We ran HSEsol on Se substituting for I in a sheet of Sb2S2BrI (25% Se) and found that its calculated largest gap near E$_{F}$ is 1.783 eV, its calculated occupied-unoccupied gap is 0.230 eV, its net spin magnetization integrated over the cell is 1 Bohr magnetons and its max. atomic spin moment m$_{s}$ is 0.202 Bohr magnetons.
When a Hf substitutional on Zr (Hf$_{Zr}$) (site 1 of 2) in Zr$_{4}$WC$_{5}$ (No. 166) (1 in 16) is calculated with DFT-PBE, the length of lattice vector a is 3.275 angstrom, the lattice parameter c is 40.09 angstrom, the average bond length at the dopant site (6 nearest neighbors) is 2.317 angstrom and the ΔV$_{atom}$/V$_{atom}$ is -0.106 %.
When a Ga substitutional on Ni (Ga$_{Ni}$) in FePt$_{2}$Ni (No. 123) (1 in 8) is calculated with DFT (LDA) (remark: not the ground state), the density of states within about 0.4 eV of the Fermi energy is 1.001 states/eV per atom, the DOS spin polarization near E$_{F}$ is -43.72 % and the max. atomic spin moment m$_{s}$ is 3.014 Bohr magnetons.
We ran PBEsol+D3(BJ) on the (100) surface of Ca2Au2Pb (P4/mbm) (11.7 Å film) (remark: doubtful: it includes the strain energy of another functional's geometry) and found that its γ$_{surf}$ is 1.34 J/m2.
We ran PBE+D3(BJ) on yttrium oxyiodide (YOI) (No. 129) and found that its C$_{44}$ is 13.11 GPa and its ν (Hill average) is 0.217.
We ran DFT-PBE on Zn substituting for Bi in a sheet of BiSbSeTe2 (1 in 4) (remark: doubtful) and found that its work function is 5.18 eV.
When AuGaTe$_{2}$ (No. 8) is calculated with DFT-PBEsol, the density of states within about 0.4 eV of the Fermi energy is 0.272 states/eV per atom.
When the Ni$_{2}$GeSi(010) surface (No. 26) (5.6 Å film) is calculated with DFT-PBE, the work function is 4.49 eV.
We ran DFT-PBE on HfFePb (No. 189) (remark: doubtful: it includes the strain energy of another functional's geometry) and found that its E$_{form}$ is 0.19 eV/atom.
When Mo substituting for Re in ReNCl4 (I4) (1 in 4) is calculated with rev-vdW-DF2, the length of lattice vector a is 8.173 angstrom, the lattice parameter c is 4.001 angstrom, the average distance from the dopant site to its nearest neighbor is 1.708 angstrom and the ΔV$_{atom}$/V$_{atom}$ is -0.611 %.
We ran vdW-DF on a 2D sheet of WMoS$_{2}$Se$_{2}$ (No. 8) (1 layer) and found that its electron affinity (EA) is 4.04 eV.
When the SnGeTe$_{2}$(010) surface (No. 8) (8.6 Å film) is calculated with DFT-HSE06, the IP is 4.69 eV.
We ran DFT-PBEsol on Mo$_{2}$As$_{2}$O (No. 166) and found that its volume is 19.6 Å3/atom.
We ran PET-OMAD-S (machine-learned potential) on HfVSi (P4/nmm) and found that its E$_{form}$ is -0.77 eV/atom.
When a (110) surface slab of MgRh (about 11 Å thick, with Ni for the outermost Rh) is calculated with DFT-PBE, the work function is 3.83 eV.
We ran DFT (LDA) on a (001) surface slab of Hf$_{2}$Au (about 12 Å thick, with Zr for the outermost Hf) and found that its work function is 4.22 eV.